r2SCAN meta-GGA predicts that CoRu5Al6 (Immm) has a resistivity times mean free path along worst axis of 10.4 ×10⁻¹⁶ Ω m².

r2SCAN meta-GGA predicts that rhombohedral Ba₂Au₆GaSi₂ (barium gold gallium silicide) (R3̄m, No. 166) has a resistivity times mean free path along worst axis of 33.5 ×10⁻¹⁶ Ω m².

r2SCAN meta-GGA gives CaMg3In9 (C2/m) a resistivity times mean free path along worst axis of 14.9 ×10⁻¹⁶ Ω m².

r2SCAN meta-GGA predicts that tetragonal intermetallic MnRu₃Ir₁₂ (P4/mmm, No. 123) has a resistivity times mean free path along worst axis of 11.6 ×10⁻¹⁶ Ω m² and a spin polarisation of current of 7 %.